Computed values

| compound | symmetry | system | functional | remark | result |
|---|---|---|---|---|---|
| Tl₂PbZn₂S₄ (thallium lead zinc sulfide) | C2/m, No. 12 | - | PBEsol | - | electron effective mass m* 0.29 m₀ |
| Cd₂Pb₃S₃Se₂ | R-3m, No. 166 | - | mTASK | - | electron effective mass m* 0.22 m₀ |
| Fe₅Sn₂Si (iron tin silicide) | Cmmm, No. 65 | uniaxial strain ∥ [010]: +3%, transverse dimensions constant | HSE06 | not the ground state | calculated E_gap 0.00 eV |
| PtV₂S₆ (platinum vanadium sulfide) | C2/m, No. 12 | under 3 GPa | HSE12s | - | calculated E_gap 0.00 eV |
| TbPtP | F-43m | - | PET-OMat-S (machine-learned potential) | - | mean atomic volume 21.0 Å³ per atom |
| Ta-Ni-Al compound TaNi₄Al₅ | P4/mmm, No. 123 | - | HSE12s | - | calculated E_gap 0.00 eV |
| Nb-Ru-Co-Ga compound NbRuCoGa | F-43m, No. 216 | using the NbRuCoAl cell parameters | PBEsol+DMFT | - | calculated E_gap 0.00 eV |
| Nb-Cu compound NbCu₇ | Fm-3m, No. 225 | - | TM | - | calculated E_gap 0.00 eV |